Computed values

Q: What does r2SCAN shifted to the HSE06 gap give for Fr3LaSb2O6 (space group P-3m1)?
A: The index of refraction at 589 nm for light polarized perpendicular to the c-axis is 1.99 and the refractive index nc at 589 nm is 1.91.

Task: estimate the r²SCAN result for intermetallic Ti6IrGa5 (space group Immm).
Answer: 44 component of the elastic stiffness tensor in Voigt notation 101 GPa, 55 component of the elastic stiffness tensor in Voigt notation 57.7 GPa and 66 component of the elastic stiffness tensor in Voigt notation 109 GPa

Q: What does r²SCAN give for MnIr3Al2 (space group P4/mmm)?
A: The intraband plasma frequency is 4.35 eV, the r.m.s. Fermi speed is 6.86 ×10⁵ m/s, the ρλ is 19.0 ×10⁻¹⁶ Ω m², the smallest intraband plasma frequency is 1.82 eV, the plasma frequency along the direction where it is highest is 5.17 eV and the resistivity scaling figure of merit ρλ for the best axis is 13.7 ×10⁻¹⁶ Ω m².

Task: estimate the r²SCAN result for BBiPd4 (space group C2/c).
Answer: 44 component of the elastic stiffness tensor in Voigt notation 47.6 GPa, 55 component of the elastic stiffness tensor in Voigt notation 36.9 GPa, 66 component of the elastic stiffness tensor in Voigt notation 42.6 GPa, 15 component of the elastic stiffness tensor in Voigt notation -0.7 GPa, 25 component of the elastic stiffness tensor in Voigt notation 3.8 GPa and 35 component of the elastic stiffness tensor in Voigt notation -3.7 GPa